Calculated properties

| Compound | Symmetry | Case | Functional | Remark | Result |
|---|---|---|---|---|---|
| KPd2P2 | I4/mmm | - | rVV10 | - | N(E) within ~0.2 eV of EF 0.512 states/eV per atom |
| BaCa3Pd | Pm-3m | - | TPSS | doubtful | N(E) within ~0.2 eV of EF 0.914 states/eV per atom |
| L12 GeNi3 | Pm-3m | - | HSE06 | doubtful: the average over energy may be far from the value at the Fermi level itself, and can even change the other way | N(E) within ~0.2 eV of EF 0.354 states/eV per atom |
| C3Ge4Si | P3m1 | - | OFR2 | - | N(E) within ~0.2 eV of EF 0.169 states/eV per atom |
| BaCu3Pd2 | P6/mmm | - | WC | - | N(E) within ~0.2 eV of EF 0.299 states/eV per atom |
| Gd3AlC | Pm-3m | -3.6% biaxial strain in the (001) plane | HSE06 | - | N(E) within ~0.2 eV of EF 0.281 states/eV per atom; spin polarisation of the electronic states near the Fermi level -4.54 %; largest local magnetic moment (spin contribution) 7.041 μB; strain energy per atom 39.63 meV per atom; average in-plane stress (σxx + σyy)/2 (tensile > 0) -7.679 GPa |
| Au5Sn | R32 | - | WC | - | N(E) within ~0.2 eV of EF 0.284 states/eV per atom |
| SrInSn | P63mc | on the lattice of SrHgSn | TASK | - | N(E) within ~0.2 eV of EF 0.653 states/eV per atom |